Simulation summary

bare Ru(0001), reaction Ru(chd)(CO)3 → Ru(chd)(CO)2* + CO* (Ru(chd)(CO)3 = tricarbonyl(1,3-cyclohexadiene)ruthenium) at a full inhibitor layer of acetic acid (bound by AcOH → C2H3O2* + ½ H2; 7.6 per nm²), less one molecule per cell,, 1.57 nm² cell by optB88-vdW//r2SCAN+rVV10 (remark: not checked against measurements; from a constrained structure, not a true saddle; the inhibitors move aside, over an unknown barrier) -> transition-state energy relative to the separated reactants 2.60 eV, E_a from the adsorbed state 3.23 eV, TS energy on the inhibited surface relative to that on the uninhibited surface, each at its best site 5.83 eV
amorphous SiO2 with 4.1 OH/nm², reaction [C4H9O3P]H* + HfI4 → [C4H9O3P]HfI3* + HI at a full inhibitor layer of butylphosphonic acid (bound by BuPO3H2 + OH* → PC4H10O3* + H2O; 3.4 per nm²), less one molecule per cell,, slab cell with a surface area of 1.45 nm² by optB88-vdW//r2SCAN+rVV10 (remark: not checked against measurements; from a constrained structure, not a true saddle; one patch of a glass that a learned potential made; the products lie above the transition state; the slab has a lower form) -> transition-state energy relative to the separated reactants -1.85 eV
amorphous Si3N4 with 4.3 NH2 and 4.3 NH per nm², reaction N-H* + HfCp(NMe2)3 → N-Hf(C5H5)(NMe2)2* + HNMe2 (HfCp(NMe2)3 = (cyclopentadienyl)tris(dimethylamido)hafnium) at a full inhibitor layer of acetic acid (bound by AcOH + NH2* → C2H3O2* + NH3; 4.3 per nm²), 1.16 nm² cell by HSE06-D3(BJ)//r2SCAN+rVV10 (remark: not checked against measurements; from a constrained structure, not a true saddle; its edge-sharing tetrahedra may be unusually reactive; one patch of a glass that a learned potential made; the slab has a lower form) -> transition-state energy relative to the separated reactants 1.36 eV, E_a from the adsorbed state 2.26 eV, TS energy on the inhibited surface relative to that on the uninhibited surface, each at its best site 1.96 eV
bare W(110), reaction Ru(acac)2(CO)2 → Ru(acac)(CO)2* + acac* (Ru(acac)2(CO)2 = bis(acetylacetonato)dicarbonylruthenium), 1.48 nm² cell by r2SCAN+rVV10 (remark: this method missed its lab check on barriers; crowded by its periodic images; the saddle covers only part of the step) -> transition-state energy relative to the separated reactants -5.97 eV